We ran GGA-PBE on a (110)-oriented slab of InAs (about 13 Å thick, with Sb for the outermost As) and found that its avg. NN distance r<sub>NN</sub> is 2.682 angstrom, its distance between the outermost atomic planes is 11.98 angstrom and its nearest-neighbor distance between a substituted site and the rest of the film is 2.797 angstrom.
We ran r2SCAN meta-GGA on the (100) face of orthorhombic Cd<sub>2</sub>SeS (Pmn2<sub>1</sub>, #31) (8.6 Å film) and found that its avg. NN distance r<sub>NN</sub> is 2.525 angstrom, its slab thickness between the outermost nuclei is 6.944 angstrom and its shortest interatomic contact is 2.477 angstrom.
When the (100) face of tetragonal Hf<sub>3</sub>Si<sub>2</sub> (P4/mbm, #127) (14.0 Å film) is calculated with r2SCAN meta-GGA, the avg. NN distance r<sub>NN</sub> is 2.607 angstrom, the slab thickness between the outermost nuclei is 12.62 angstrom and the shortest interatomic contact is 2.407 angstrom.
We ran GGA-PBE on the (001) face of orthorhombic Nb<sub>3</sub>N<sub>5</sub> (Cmcm, #63) (15.5 Å film) and found that its avg. NN distance r<sub>NN</sub> is 1.964 angstrom, its slab thickness between the outermost nuclei is 14.26 angstrom and its shortest interatomic contact is 1.829 angstrom.
We ran GGA-PBE on the (11-20) face of trigonal TiInAs<sub>2</sub> (P3m1, #156) (8.4 Å film) and found that its avg. NN distance r<sub>NN</sub> is 2.577 angstrom, its slab thickness between the outermost nuclei is 6.473 angstrom and its shortest interatomic contact is 2.490 angstrom.
When the (010) face of monoclinic LiSbSe<sub>2</sub> (Cm, #8) (11.2 Å film) is calculated with DFT-LDA, the avg. NN distance r<sub>NN</sub> is 2.604 angstrom, the slab thickness between the outermost nuclei is 8.431 angstrom and the shortest interatomic contact is 2.515 angstrom.
We ran GGA-PBEsol on the (100) face of tetragonal GeSc<sub>2</sub>Te<sub>4</sub> (I-4m2, #119) (8.7 Å film) and found that its avg. NN distance r<sub>NN</sub> is 2.787 angstrom, its slab thickness between the outermost nuclei is 6.708 angstrom and its shortest interatomic contact is 2.705 angstrom.
We ran GGA-PBE on the (100) face of orthorhombic AlGa<sub>2</sub>As<sub>3</sub> (Imm2, #44) (10.2 Å film) and found that its avg. NN distance r<sub>NN</sub> is 2.470 angstrom, its slab thickness between the outermost nuclei is 8.606 angstrom and its shortest interatomic contact is 2.443 angstrom.
We ran GGA-PBEsol on the (11-20) face of hexagonal VMnC<sub>2</sub> (P-6m2, #187) (8.0 Å film) (remark: doubtful) and found that its avg. NN distance r<sub>NN</sub> is 1.939 angstrom, its slab thickness between the outermost nuclei is 6.677 angstrom and its shortest interatomic contact is 1.837 angstrom.
We ran GGA-PBEsol on the (110) surface of tetragonal WSi2 (I4/mmm) (6.8 Å film) and found that its avg. NN distance r<sub>NN</sub> is 2.530 angstrom, its slab thickness between the outermost nuclei is 4.625 angstrom and its shortest interatomic contact is 2.500 angstrom.
We ran GGA-PBE on the (001) face of monoclinic Al<sub>2</sub>Ga<sub>2</sub>SiO<sub>8</sub> (C2/m, #12) (22.5 Å film) and found that its avg. NN distance r<sub>NN</sub> is 1.820 angstrom, its slab thickness between the outermost nuclei is 21.91 angstrom and its shortest interatomic contact is 1.742 angstrom.
When the (010) face of orthorhombic Y<sub>2</sub>O<sub>3</sub> (Pbcn, #60) (5.8 Å film) is calculated with GGA-PBE, the avg. NN distance r<sub>NN</sub> is 2.178 angstrom, the slab thickness between the outermost nuclei is 4.780 angstrom and the shortest interatomic contact is 2.067 angstrom.
We ran r2SCAN+D3(BJ) on an ultrathin sheet of 3R-Nb<sub>2</sub>CS<sub>2</sub> (2 layers) and found that its avg. NN distance r<sub>NN</sub> is 2.335 angstrom, its distance between the outermost atomic planes is 14.16 angstrom and its mean spacing of neighbouring layers is 8.544 angstrom.
We ran GGA-PBEsol on the (110) face of B2 AlCo (6.0 Å film) and found that its avg. NN distance r<sub>NN</sub> is 2.421 angstrom, its slab thickness between the outermost nuclei is 4.163 angstrom and its shortest interatomic contact is 2.388 angstrom.
When the (11-20) face of AlB2-type Ga<sub>2</sub>Ca (6.5 Å film) is calculated with GGA-PBE, the avg. NN distance r<sub>NN</sub> is 2.790 angstrom, the slab thickness between the outermost nuclei is 4.609 angstrom and the shortest interatomic contact is 2.530 angstrom.
We ran PBE+D3(BJ) on a sheet of BiSbTe3 (P21/m) (1 layer) and found that its avg. NN distance r<sub>NN</sub> is 3.024 angstrom, its distance between the outermost atomic planes is 7.510 angstrom, its lattice constant a is 4.285 angstrom and its lattice parameter b is 7.439 angstrom.